With PBEsol, we obtain for rhombohedral aluminum trifluoride (temperature: 300) a κL along the c axis at 300 K from the phonon BTE with PBEsol of 19.73 W m-1 K-1. Experiment gives AlF3 (phase not stated) a thermal conductivity of 0.31 W/(m K) (cross-plane, 0.194-0.544 um film on sapphire).